Simulation summary

HSE06 run on alpha-alumina, germanium substitutional on aluminum, charge state +1 finished: Ge–O distance to the 3 nearest O neighbors = 1.85 Å, Ge–O bond-stretching stiffness for each of the 3 O atoms closest to Ge = 11.3 eV/Å², germanium–oxygen separation for the 4th to 6th closest neighbouring oxygen atoms = 1.95 Å, bond-stretching force constant k between Ge and its 4th through 6th closest O atoms = 4.4 eV/Å²